First-principles data

gaseous SiCl2(PMe3)⁺, doublet, cation of: dichloro(trimethylphosphine)silicon
functional: ωB97X-D3(BJ)
ZPE: 3.260 eV

gaseous CrOCl4⁺, doublet, rearranged, cation of: tetrachlorooxochromium
functional: ωB97X-D3(BJ)
ZPE: 0.257 eV
min. harmonic vib. freq.: 52 cm^-1
highest ν_harm: 1207 cm^-1

gaseous SiMe(OMe)2⁻, singlet, anion of: dimethoxo(methyl)silicon
functional: ωB97X-D3(BJ)
ZPE: 3.264 eV

gaseous Ru(chd)(CO)3⁺, doublet, cation of: tricarbonyl(1,3-cyclohexadiene)ruthenium
functional: ωB97X-D3(BJ)
ZPE: 4.142 eV

gaseous MnBr(CO), name: bromo(carbonyl)manganese
functional: ωB97X-D3(BJ)
ZPE: 0.224 eV
min. harmonic vib. freq.: 50 cm^-1
highest ν_harm: 2085 cm^-1

gaseous GeHMe2, name: hydridodimethylgermanium
functional: ωB97X-D3(BJ)
ZPE: 2.185 eV

gaseous Rh(O2CH)3, name: tris(formato)rhodium
functional: ωB97X-D3(BJ)
ZPE: 2.041 eV

gaseous GaMe2(SiCl3)⁺, doublet, cation of: dimethyl(trichlorosilyl)gallium
functional: ωB97X-D3(BJ)
ZPE: 2.134 eV